{"formula": "tetragonal ordered SrZr0.5Ti0.5O3", "sg": "I4/m, #87", "case": "(100) slab, 8.4 Å thick", "xc": "LDA+U", "E_vac − E_CBM [eV]": 2.84}
{"formula": "cubic ordered CsBr0.25Cl0.75", "sg": "Im-3m, #229", "xc": "PET-OMat-S (machine-learned potential)", "mean atomic volume [Å³/atom]": 38.6}
{"formula": "monoclinic ordered Hf0.5Zr0.5Cl4", "sg": "P2, #3", "xc": "LDA", "computed bandgap energy [eV]": 3.46}
{"formula": "A7 antimony", "case": "(0001) slab, 7.4 Å thick", "xc": "PBEsol", "surface energy γ [J m-2]": 0.28}